Simulation summary

At the LAK on r2SCAN geometries level, an In atom (bonded to 6 O at 2.09 to 2.43 Å) in amorphous In-Ga-O with In:Ga = 3:1 (defect-free, quenched sample 7) (remark: such values missed their lab check, which had only other elements; a learned potential made the glass) shows a C_Q(¹¹⁵In) of -229 MHz.
At the DFT-r2SCAN level, an In atom (neighbours O at 2.10, 2.10, 2.31, 2.32 and 2.48 Å; H at 1.85 Å; nearest metal In at 3.25 Å; 1.85 Å from the defect) at an O vacancy holding one H (charge +1; as H on metal; the missing O was bonded to 4 In; nearest metals In at 2.3 Å, In at 2.4 Å, In at 2.5 Å, In at 2.5 Å and In at 3.0 Å) in amorphous In2O3 (remark: such values missed their lab check, which had only other elements; a learned potential made the glass; the sign means little, as η is near 1) shows a C_Q(¹¹⁵In) of 262 MHz and a quadrupolar asymmetry of 0.90.
According to LAK on r2SCAN geometries, an In atom (bonded to 6 O at 2.14 to 2.32 Å) in amorphous In-Ga oxide (In:Ga = 2:1) (defect-free, quenched sample 7) (remark: such values missed their lab check, which had only other elements; a learned potential made the glass; the sign means little, as η is near 1) has a C_Q(¹¹⁵In) of 133 MHz.
At the DFT-r2SCAN level, an In atom (bonded to 5 O; to 6 O without the defect; 3.38 Å from the defect) at an O vacancy holding one H (charge +1; as H on metal; the missing O was bonded to 4 In; nearest metals In at 2.0 Å, In at 2.5 Å, In at 2.6 Å, In at 3.4 Å and In at 4.2 Å) in amorphous In-Ga-Zn oxide (In:Ga:Zn = 10:1:1) (remark: such values missed their lab check, which had only other elements; a learned potential made the glass) shows a C_Q(¹¹⁵In) of 234 MHz and a quadrupolar asymmetry of 0.63.
At the r2SCAN with semicore states level, an In atom (bonded to 6 O at 2.16 to 2.51 Å) in amorphous In-Zn-O with In:Zn = 1:2 (defect-free, quenched sample 3) (remark: such values missed their lab check, which had only other elements; a learned potential made the glass) shows a C_Q(¹¹⁵In) of 196 MHz.
At the DFT-r2SCAN level, an In atom (bonded to 5 O; to 6 O without the defect; 3.61 Å from the defect) at interstitial H (charge -1; as a hydroxyl; nearest metals In at 2.6 Å, In at 2.7 Å, In at 2.7 Å, In at 3.0 Å and In at 3.1 Å) in amorphous In-Zn-O with In:Zn = 5:1 (remark: such values missed their lab check, which had only other elements; a learned potential made the glass; it may ionize in a larger cell; metals trap two of the electrons, and in HSE06 such forms are almost never as stable as charge +1; includes a lasting rearrangement of the glass) shows a C_Q(¹¹⁵In) of -257 MHz and a quadrupolar asymmetry of 0.41.
According to DFT-r2SCAN, an In atom (bonded to 6 O; 3.95 Å from the defect) at an O vacancy with one H 2.5 Å away (charge -1; as H on metal; the missing O was bonded to 2 In, 1 Ga and 1 Zn; the metals nearest to the vacant site are In at 1.8 Å, In at 1.9 Å, In at 2.7 Å, In at 3.3 Å and Ga at 3.6 Å) in amorphous indium gallium zinc oxide with an atomic ratio of In:Ga:Zn = 5:1:3 (remark: such values missed their lab check, which had only other elements; a learned potential made the glass; it may ionize in a larger cell; metals trap two of the electrons, and in HSE06 such forms are almost never as stable as charge +1) has a C_Q(¹¹⁵In) of -232 MHz and a quadrupolar asymmetry of 0.38.
At the LAK on r2SCAN geometries level, an In atom (bonded to 6 O; 2.77 Å from the defect) at interstitial H (charge +1; as a hydroxyl; nearest metals Ga at 2.4 Å, Ga at 2.7 Å, In at 2.8 Å, In at 2.8 Å and In at 2.8 Å) in amorphous In-Ga oxide (In:Ga = 1:1) (remark: such values missed their lab check, which had only other elements; a learned potential made the glass) shows a C_Q(¹¹⁵In) of 180 MHz.
According to LAK on r2SCAN geometries, an In atom (bonded to 4 O and 1 H; to 5 O without the defect; 1.82 Å from the defect) at an O vacancy holding one H (charge +1; as H on metal; the missing O was bonded to 1 In and 2 Zn; nearest metals Zn at 1.8 Å, In at 2.1 Å, Zn at 2.4 Å, Zn at 3.4 Å and Zn at 3.5 Å) in amorphous In-Zn oxide (In:Zn = 1:1) (remark: such values missed their lab check, which had only other elements; a learned potential made the glass; the structure isn't a minimum in HSE06) has a C_Q(¹¹⁵In) of 276 MHz.
At the DFT-r2SCAN level, an In atom (bonded to 6 O; 2.90 Å from the defect) at interstitial H (charge +1; as a hydroxyl; nearest metals Ga at 2.5 Å, Zn at 2.6 Å, Zn at 2.8 Å, In at 2.9 Å and In at 2.9 Å) in amorphous In-Ga-Zn oxide (In:Ga:Zn = 2:3:1) (remark: such values missed their lab check, which had only other elements; a learned potential made the glass) shows a C_Q(¹¹⁵In) of -121 MHz and a quadrupolar asymmetry of 0.66.